Calculated properties

r²SCAN+rVV10 predicts that C$_{14}$H$_{15}$N$_{3}$O (space group P2$_{1}$, monoclinic) has an effective mass of holes at 8° to the ab-plane normal of 1.9 m₀ and a m* of holes at 8° from the a-axis of 17 m₀.
r²SCAN+rVV10 gives Rb$_{2}$NaBi (space group P6$_{3}$/mmc, hexagonal) a hole effective mass in the ab plane of 1.7 m₀ and a hole effective mass along the c axis of 2.8 m₀.
r²SCAN gives NaPbF$_{5}$ (space group C2/c, monoclinic) a m* of holes at 8° from the a-axis of 6.2 m₀, an effective mass of holes in the b direction of 10 m₀ and an effective mass of holes at 8° to the ab-plane normal of 44 m₀.
r²SCAN predicts that Li$_{4}$PbGeO$_{6}$ (space group C2, monoclinic) has a m* of holes at 8° from the c-axis of 1.7 m₀, an effective mass of holes in the b direction of 1.9 m₀ and a m$_{h}$ at 8° to the (100) plane normal of 3.8 m₀.
r²SCAN predicts that Ga$_{2}$AlN$_{3}$ (space group Imm2, orthorhombic) has a hole effective mass along [100] of 0.59 m₀, a hole effective mass along the c axis of 1.2 m₀ and an effective mass of holes in the b direction of 2.3 m₀.
r²SCAN gives NaTi$_{2}$O$_{2}$(AsO$_{4}$) (space group C2/c, monoclinic) an effective hole mass 8° away from the [101] direction of 1.7 m₀, an effective mass of holes in the b direction of 2.6 m₀ and a m* of holes at 23° from the c-axis of 5.2 m₀.
r²SCAN predicts that Nd5As2O10Cl (space group C2/m) has a hole effective mass along the c axis of 3.1 m₀, an effective mass of holes normal to the (100) plane of 6.6 m₀ and an effective mass of holes in the b direction of 7.9 m₀.
r²SCAN+U+rVV10 predicts that NaMnInCl4 (space group P21/m) has a hole effective mass along the c axis of 0.73 m₀ and an effective mass of holes in the b direction of 3.0 m₀.
r²SCAN predicts that Li$_{7}$Sr$_{2}$CuN$_{4}$ (space group Imm2, orthorhombic) has a hole effective mass along [100] of 0.60 m₀ and an effective mass of holes in the b direction of 5.4 m₀.
r²SCAN+rVV10 gives C$_{10}$H$_{11}$ClN$_{2}$O$_{2}$S (space group P-1, triclinic) a hole effective mass along [100] of 3.0 m₀ and an effective mass of holes at 9° to the ab-plane normal of 46 m₀.
r²SCAN+rVV10 gives triclinic C2H2AgN3 (space group P-1, No. 2) an effective hole mass 6° away from the [1−11] direction of 3.4 m₀, an effective hole mass 4° away from the [1−1−1] direction of 6.3 m₀ and an effective hole mass 18° away from the [110] direction of 10 m₀.
r²SCAN+rVV10 gives C11H16N3O8P (space group P-1) a m$_{h}$ at 4° to the (100) plane normal of 11 m₀ and a m$_{h}$* (5° from b) of 26 m₀.
r²SCAN gives CaReN$_{3}$ (space group C2/c, monoclinic) a m* of holes at 13° from the a-axis of 2.9 m₀, an effective mass of holes in the b direction of 3.5 m₀ and an effective mass of holes at 13° to the ab-plane normal of 3.6 m₀.
r²SCAN+rVV10 gives C$_{15}$H$_{17}$ClCuN$_{2}$O$_{2}$ (space group P-1, triclinic) a m$_{h}$* along [10−1] of 18 m₀ and an effective hole mass 28° away from the [101] direction of 19 m₀.
r²SCAN+U+rVV10 gives CsHgNiCl$_{6}$ (space group C2, monoclinic) a hole effective mass along [100] of 7.3 m₀ and an effective mass of holes in the b direction of 16 m₀.
r²SCAN+rVV10 predicts that CdI (space group P-3m1, trigonal) has a hole effective mass in the ab plane of 5.1 m₀ and a hole effective mass along the c axis of 0.26 m₀.